Q: What does DFT-PBEsol give for F at the asymmetric 52.2° grain boundary (3 -4 0)/(2 -11 10) (Σ75) in bcc W (lowest arrangement found, 2.66 solute atoms per nm²) (remark: not checked against measurements; the solute changed the boundary's structure)?
A: The average segregation energy per solute atom (reference: most stable site in bulk W, negative if bound) is -4.10 eV.